First-principles data

At the r2SCAN+rVV10 shifted to the HSE06 gap level, Ba6RhP2Cl3 (C2/m) shows a refractive index n for 589 nm light polarised normal to (001) of 3.26, a na(589 nm) of 3.67 and a refractive index at 589 nm for light polarized along b of 3.84.
At the r2SCAN shifted to the HSE06 gap level, Tl2VTe3O12 (R-3m) shows an ordinary index no at 589 nm (E ⊥ c) of 2.09 and a real part of the refractive index for E ∥ c at 589 nm of 2.28.
At the r2SCAN+rVV10 shifted to the HSE06 gap level, C17H14ClNO (P21) shows a refractive index n at 35° from [100] (λ = 589 nm) of 1.67, a refractive index at 589 nm for light polarized along b of 1.71 and a n(589 nm) at 30° from c of 2.10.
According to r2SCAN+U shifted to the HSE06 gap, Mn3NbO8 (Cc) has a n(589 nm) at 21° from c of 2.43, a refractive index n at 32° from [100] (λ = 589 nm) of 2.59 and a refractive index at 589 nm for light polarized at 23° to b of 2.62.